r2SCAN meta-GGA run on Pd2Mg5Sr [Immm] finished: D(E) averaged from about 0.4 eV below to about 0.4 eV above EF = 0.457 states/eV per atom
DFT (PBEsol) run on MnRu2Al [R-3m] finished: D(E) averaged from about 0.4 eV below to about 0.4 eV above EF = 0.446 states/eV per atom, highest Γ-point phonon frequency of the simulation cell = 355.7 cm-1, largest local magnetic moment (spin contribution) = 2.460 Bohr magnetons